Simulation summary

the aqueous oxidation of the Si-Si bond of Si(OSiH3)(SiH3)(OH)-SiH3 (a cluster model of silicon with oxygen) by H2O2 (3 further explicit waters, etchant at 1 mol/L, multistep oxidation) was studied in ωB97M-V/SMD//B3LYP-D4 (remark: this method missed its lab check), where its ΔE_elec of the reactant complex vs. separated reactants equals -37.9 kJ mol⁻¹, its electronic energy of the first transition structure (Si–O formation accompanied by 3 H transfers) measured from the reactants at infinite separation equals 23.8 kJ mol⁻¹, its ΔEel(separated reactants → intermediate adduct) equals 5.3 kJ mol⁻¹, its electronic energy of the second transition state relative to the separated reactants (Si-O forms, Si-Si breaks, O-O breaks and 3 H transfers) equals 35.0 kJ/mol and its electronic energy of the product complex relative to the isolated reactants equals -591.7 kJ mol⁻¹.

Within ωB97M-V//r²SCAN+rVV10, NH3 adsorbed on GaAs(110), with one OH on each top Ga and one H on each top As (coverage 0.74 per nm², reacted: NH4 (with H from the surface, unbound)) (remark: not checked against measurements; the surface is metastable, as it has a lower form; other products may be lower) is found to have a reactive adsorption energy relative to the gas-phase molecule (negative = exothermic) of -1.20 eV.

Within HSE06 on r²SCAN geometries, an O atom (neighbours Ga at 1.80 Å (which has 4 O), Ga at 1.94 Å (5 O), Ga at 1.97 Å (3 O); 2.9 Å from the defect) at an O vacancy holding one H (charge 0; as H on metal; the missing O was bonded to 2 Ga and 2 Zn; nearest metals Ga at 1.9 Å, Zn at 2.1 Å, Ga at 2.1 Å, Zn at 3.2 Å and Ga at 3.2 Å) in amorphous Ga-Zn oxide (Ga:Zn = 2:1) (remark: not checked against measurements; a learned potential made the glass; this form is never the stable one in HSE06) is found to have a ¹⁷O isotropic hfcc of -32.7 MHz, a ¹⁷O hyperfine coupling Axx (smallest-magnitude principal value) of -22.9 MHz, a principal value of A(¹⁷O) with the second-largest magnitude of -23.1 MHz and a largest-magnitude principal value of the ¹⁷O hyperfine tensor of -52.2 MHz.

Within r²SCAN+rVV10 with HSE06 band edges, interstitial P in GeAsSe (Pnna) (remark: a lower state may be missing; a charge may not be stable) is found to have a (+/0) donor level above the valence band of 0.69 eV and a (+/0) donor level below the conduction band of 1.58 eV.

Within rev-vdW-DF2, SiH2OCH(CH2N(CH3)2)(CH3) adsorbed on the nickel-terminated (100) surface of δ-phase Ni2Si (indexed with b < a < c) is found to have a q_Bader(ads) of 0.18 e, a work-function difference between the surface with and without the adsorbate, one adsorbate per 1.05 nm² of -0.82 eV and a top harmonic vibrational frequency of the adsorbed species of 3099 cm⁻¹.

Cl bound to a monovacancy in Ta (Im-3m, no. 229) (vacancy creation plus Cl insertion beside 5 Ta, HCl dissociating to supply Cl and give off H2) was studied in RPBE on rescaled r²SCAN geometries (remark: not checked against measurements), where its heat of solution without zero-point correction equals 2.81 eV and its energy of solution corrected for zero-point vibrations using r2SCAN frequencies equals 2.80 eV.

Within r²SCAN+rVV10, OH-covered m-HfO2(-111) with 2.3 nm⁻² on-top and 2.3 nm⁻² bridge-bonded OH, after one-for-one Cl-for-OH exchange of 0.8 OH nm⁻² (1.31 nm² surface cell) is found to have a vacuum level shift relative to the unmodified surface, referenced to the electrostatic potential deep in the slab of -0.21 eV.

MoO(NH3)(OH)* → MoO(H2O)(NH2)* on the Mo/N-terminated β-Mo2N(001) surface was studied in harmonic transition-state theory on r²SCAN+rVV10//rev-vdW-DF2 (remark: the same calculation in rev-vdW-DF2 missed its lab check on barriers; only an estimate, as no saddle converged), where its lg(k_fwd/s⁻¹) at 200 °C equals -1.8, its lg(k_fwd/s⁻¹) at 300 °C equals 0.7, its lg(k_fwd/s⁻¹) at 400 °C equals 2.4 and its log10 of the reverse rate constant in s⁻¹ at 300 °C equals 5.0.

Within r2SCAN, W on Al's site in alpha-Al2O3 (R-3c) (remark: the spin is unsure; this charge state isn't settled) is found to have an on-site magnetic moment of W in the +2 charge state, integrated over the PAW sphere of 0.84 μB, an on-site magnetic moment of W in the +1 charge state, integrated over the PAW sphere of 1.69 μB, an on-site magnetic moment of W in the 0 charge state, integrated over the PAW sphere of 2.52 μB, an on-site magnetic moment of W in the -1 charge state, integrated over the PAW sphere of 1.73 μB, an on-site magnetic moment of W in the -2 charge state, integrated over the PAW sphere of 0.85 μB and an on-site magnetic moment of W in the -4 charge state, integrated over the PAW sphere of 0.87 μB.

W-doped nonpolar orthorhombic Hf0.5Zr0.5O2 (Pbcn) with 12.5% W and 6.25% compensating vacancies, both as fractions of the cation sites (0 GPa, Zr14Hf12W4O64 quasirandom supercell, single configuration) was studied in r2SCAN (remark: not checked against measurements), where its theoretical VBM–CBM gap (counting any defect levels) equals 3.07 eV.

the elementary step Ir(cyclo[C(CH2)CHCHCHCH])(ads) → Ir(ads) + cyclo[C(CH2)CHCHCHCH](ads) on the Ir(211) surface was studied in rev-vdW-DF2 (remark: this method puts whole depositions too far uphill), where its reaction energy for separately adsorbed reactants and products equals 0.44 eV.

Within r²SCAN+rVV10//rev-vdW-DF2, an adsorbed layer of N(CH3)2 on Si-terminated CoSi2(111) (surface cell area 1.12 nm²) (remark: not checked against measurements; the surface itself rearranges; at best metastable in rev-vdW-DF2; a forced packing, past saturation) is found to have a mean energy of formation per adspecies at a surface density of 7.2 nm⁻², relative to CH4(g), NH3(g) and H2(g) of 2.63 eV.

Within r2SCAN, substitutional Al on the Si site at the Lomer dislocation core in Si (Fd-3m, no. 227) (Burgers vector 1/2⟨110⟩, line along ⟨110⟩, glide plane (001), core structure: 5/7 ring, one defect per 15.4 Å of line) (remark: the crystal between the cell's cores is strongly sheared) is found to have a dNN(Al), bulk, q = -1 of 2.41 Å and a net charge on the aluminum atom from Löwdin population analysis, for the bulk defect with total charge -1 of 0.04 e.

gaseous BH2Et⁺ (doublet, cation of: ethylborane) was studied in ωB97X-D3(BJ), where its Hirshfeld partial charge on boron equals 0.24 e, its Hirshfeld charge of the least positive terminal H on the central B equals 0.01 e, its maximum partial charge (Hirshfeld) of any monatomic H ligand on the central B equals 0.03 e, its ethyl ligand charge (Hirshfeld) equals 0.72 e, its Hirshfeld ρs(B) equals 0.23 and its lowest spin population from Hirshfeld analysis for a terminal hydrogen attached to the boron centre equals 0.01.

Within PBEsol (partly with r²SCAN force constants) + T-matrix and Boltzmann transport, the As_i defect in cubic In2O3 (N_defect = 1e20 cm^-3, charge state +3, free-carrier scattering omitted) (remark: the same calculation in r2SCAN missed its lab check on dopants that give free carriers; the defect's scattering is probably a little low; rough, as an atom is too loosely held to be harmonic) is found to have a mode-averaged phonon-defect scattering rate at ν = 0.5 THz of 10 ns⁻¹, a mode-averaged phonon-defect scattering rate at ν = 1 THz of 400 ns⁻¹, a mode-averaged phonon-defect scattering rate at ν = 1.5 THz of 110 ns⁻¹, a mode-averaged phonon-defect scattering rate at ν = 2 THz of 120 ns⁻¹, a mode-averaged phonon-defect scattering rate at ν = 3 THz of 140 ns⁻¹ and a mode-averaged phonon-defect scattering rate at ν = 4 THz of 140 ns⁻¹.

An O atom (neighbours Zn at 1.94 Å (which has 4 O), Zn at 1.98 Å (4 O), Zn at 2.02 Å (5 O), Zn at 2.06 Å (4 O); 3.24 Å from the defect) at an O vacancy holding one H (charge -1; as H on metal; the missing O was bonded to 2 Ga and 1 Zn; nearest metals Ga at 1.9 Å, Zn at 2.5 Å, Ga at 2.9 Å, Ga at 3.1 Å and In at 3.6 Å) in amorphous InGaZnO4 was studied in r²SCAN ΔSCF (remark: not checked against measurements; a learned potential made the glass; metals trap two of the electrons, and in HSE06 such forms are almost never as stable as charge +1; includes a lasting rearrangement of the glass; without the cell's charged background, about 0.2 eV higher per unit of positive charge), where its O 1s chemical shift in binding energy, referenced to the average of all O sites in the defect-free film equals -0.75 eV.

Within HSE06 on r²SCAN geometries, Si (Fd-3m) with Al on 3.12% of the Si sites (1.5×10²¹ cm⁻³) (periodic array of neutral dopants, at the undoped r2SCAN lattice, no spin-orbit coupling) (remark: not checked against measurements) is found to have a Fermi level depth below the valence band maximum (undoped host, rigid-band approximation, same hole concentration) of 0.394 eV and a D(EF) for rigid bands of the pure host at matched hole density of 6.3e+21 per eV per cm³.

Σ3 (112)[1-10] symmetric tilt grain boundary of CsCl-structured RuAl with substitutional Cu on Al sites (boundary loaded with 2.29 solute atoms per nm²) was studied in r2SCAN (remark: a lower, rearranged form isn't counted), where its shortest Cu-Al contact equals 2.52 Å, its shortest Cu-Ru contact equals 2.56 Å, its Bader charge qB of the Cu impurity equals -0.11 e and its additional expansion perpendicular to the boundary plane vs. the clean boundary equals -0.04 Å.

Within scalar-relativistic r²SCAN, an isolated neutral S–Ge atom pair (sulfur projectile, germanium target at rest, energies in the laboratory system, classical scattering by the repulsive branch of the lowest state identified) (remark: not checked against measurements) is found to have a nuclear contribution to the stopping cross section at 144 eV of 205 eV Å², a nuclear contribution to the stopping cross section at 432 eV of 358 eV Å², a nuclear contribution to the stopping cross section at 1441 eV of 615 eV Å² and a nuclear contribution to the stopping cross section at 4324 eV of 873 eV Å².

A suspended 0.75 nm diameter [111]-oriented nanowire of Al (Fm-3m, no. 225) (19 atoms in one repeat length) was studied in r2SCAN, where its average bond length change upon relaxation from the ideal cut equals -1.0 % and its maximum wire width measured from nucleus to nucleus equals 6.3 Å.

zb-Al0.67Sc0.33N:Ca,Si with Ca on 4.17% and Si on 4.17% of cation sites (0 GPa, Al28Sc16Si2Ca2N48 quasirandom supercell, single configuration) was studied in r²SCAN+rVV10, where its effective coordination of Al atoms equals 4.0, its mean bond length around Al equals 1.913 Å, its effective coordination of Sc atoms equals 3.9, its mean bond length around Sc equals 2.072 Å, its effective coordination of Ca atoms equals 4.0 and its mean bond length around Ca equals 2.249 Å.

Within PBEsol + non-self-consistent spin-orbit coupling on rescaled r²SCAN geometries, a freestanding 0.88-nm-thick (0001)-oriented thin film of NbSi2 (P6_222, no. 180) ([11-20] transport, 4 ML slab, 300 K) (remark: not checked against measurements) is found to have a ballistic-limit G/W of 6.99 G₀/nm, an area-specific ballistic conductance G_bal/A of 0.619 ×10¹⁵ S/m², a ratio of ballistic conductance per cross-sectional area to that of the bulk of 1.72 and a bulk-normalized conductivity (CRTA, same τ as bulk) of 1.45.

Sb on Ge's site in zinc-blende GeSi (F-43m) (ordered model, charge +1, no free-carrier scattering, 1e20 defects/cm³) was studied in r²SCAN + T-matrix and Boltzmann transport (remark: this method missed its lab check on dopants that give free carriers; the real, disordered material conducts heat much less well), where its average mass-only phonon-defect scattering rate at 0.5 THz equals 0.0046 ns⁻¹, its average mass-only phonon-defect scattering rate at 1 THz equals 0.085 ns⁻¹, its average mass-only phonon-defect scattering rate at 1.5 THz equals 0.60 ns⁻¹, its average mass-only phonon-defect scattering rate at 2 THz equals 3.7 ns⁻¹, its average mass-only phonon-defect scattering rate at 3 THz equals 35 ns⁻¹ and its average mass-only phonon-defect scattering rate at 4 THz equals 19 ns⁻¹.

Fd-3m Ge_(1−x)In_x with x = 0.781% (3.4×10²⁰ substitutional In atoms per cm³) (periodically doped with neutral impurities, r2SCAN cell parameters from before doping, excluding SOC, CB edge read at the L point) was studied in r2SCAN (remark: the same calculation in HSE06 missed its lab check; the band edge that is followed isn't the host's outermost in this method), where its theoretical band gap change of the undoped host at the same hole concentration in a jellium background equals 0.004 eV.

platinum substituting for a single rhodium atom 0.5 Å beneath the silicon-terminated (011) surface of RhSi in the MnP structure (cell edges b₀ < a₀ < c₀) was studied in rev-vdW-DF2, where its height h of Pt above the top atoms of the bare surface equals -0.49 Å, its off-center displacement of Pt equals 0.06 Å, its shortest d(Pt–Si) equals 2.43 Å, its shortest d(Pt–Rh) equals 2.80 Å, its partial charge on Pt from Bader analysis equals -1.17 e and its greatest distance moved by a host atom equals 0.09 Å.

Within ωB97X-D3(BJ), gaseous WF4Cl⁻ (triplet, anion of: chlorotetrafluorotungsten) is found to have a zero point energy (ZPE) of 0.244 eV, a lowest vibrational frequency in the harmonic approximation of 118 cm⁻¹ and a highest normal-mode frequency (harmonic) of 658 cm⁻¹.

an isolated neutral B–Na atom pair (lowest electronic state found, relative to the separated-atom limit) was studied in scalar-relativistic Hartree-Fock (remark: not checked against measurements), where its energy relative to the separated atoms at R = 0.25 Å equals 886.3 eV, its energy relative to the separated atoms at R = 0.3 Å equals 629.2 eV, its energy relative to the separated atoms at R = 0.35 Å equals 458.4 eV, its energy relative to the separated atoms at R = 0.4 Å equals 334.3 eV, its energy relative to the separated atoms at R = 0.45 Å equals 245.0 eV and its energy relative to the separated atoms at R = 0.5 Å equals 181.2 eV.

SiH2Cl2 on Si/Ti-terminated Ti5Si3(0001) was studied in rev-vdW-DF2 (remark: this method missed its lab check on binding energies; the program warned about an electronic state; some starts fell apart, so it may be short-lived), where its G_ads (harmonic), 10 Pa, 200 °C equals -1.39 eV, its G_ads (harmonic), 10 Pa, 300 °C equals -1.13 eV and its G_ads (harmonic), 10 Pa, 400 °C equals -0.86 eV.

Within ωB97M-V//ωB97X-D3(BJ), gaseous InMe(NMe2)2 (name: bis(dimethylamido)(methyl)indium) (remark: not checked against measurements) is found to have an ionisation energy (vertical) of 7.45 eV, an adiabatic IP of 6.96 eV, an adiabatic EA of 0.53 eV and a negative-ion vertical detachment energy of 1.34 eV.

Within RPBE, the Co_Si defect in TiSi2 (Fddd, no. 70) (a shortest, b intermediate, c longest) (remark: it's magnetic in only some functionals) is found to have an on-site magnetic moment of the Co point defect, component along the net moment of the supercell of 1.18 μB.

gaseous AuMe3(PMe3) (name: trimethyl(trimethylphosphine)gold) was studied in ωB97M-V//ωB97X-D3(BJ), where its C 2p component of the MO emptied upon vertical ionization equals 85 %, its C 2s component of the MO emptied upon vertical ionization equals 7 %, its portion of the vertically ionised orbital falling outside the shells occupied in the free atoms equals 4 % and its RMS radius of the orbital vacated by vertical ionization equals 2.2 Å.

Within scalar-relativistic r²SCAN, an isolated neutral P–Nb atom pair (lowest electronic state found, relative to the separated-atom limit) (remark: not checked against measurements) is found to have an energy relative to the separated atoms at R = 1.8 Å of -1.539 eV and an energy relative to the separated atoms at R = 2 Å of -3.532 eV.